formula & space group & functional & result \\
\hline
CsBaRu$_{2}$Ir$_{2}$As$_{4}$ & P$\bar{4}$m2, No. 115 & DFT-r2SCAN & bulk modulus B$_{0}$ 67 GPa \\
K15BaO(CN2)7(OH) & Cm & r2SCAN+rVV10 & theoretical density 2.46 g cm⁻³; energy relative to competing phases 23 meV per atom; E$_{coh}$ per atom 4.41 eV per atom \\